Bi2GaLa (P6/mmm), (0001) face; r2SCAN meta-GGA; γ_surf: 0.67 J/m^2
TiCu4Te4 (I-42m), (101) face; r2SCAN+rVV10 (remark: may be polar); γ_surf: 0.69 J/m^2
Zn2Pt2Ba3As4 (P-3m1), (01-12) face; r2SCAN meta-GGA; γ_surf: 0.59 J/m^2
FeZrF6 (R-3), (01-12) surface; r2SCAN meta-GGA (remark: may be polar); γ_surf: 1.01 J/m^2